DFT results

With r2SCAN, we obtain for an O atom (bonded to 1 In, 1 Ga and 2 Zn; 3.22 Å from the defect) at an O vacancy (charge 0; the missing O was bonded to 2 In and 1 Ga; nearest metals In at 1.5 Å, In at 2.0 Å, Ga at 2.9 Å, Ga at 3.2 Å and In at 3.2 Å) in low-density non-crystalline InGaZnO4 (mass density 5.53 g/cm³) (remark: not checked against measurements; a learned potential made the glass; with the core hole its sign may differ) an initial-state O 1s binding-energy shift (relative to its element's mean in the defect-free film) of 0.51 eV and an initial-state O 1s binding-energy shift (relative to the same atom without the defect) of 0.01 eV.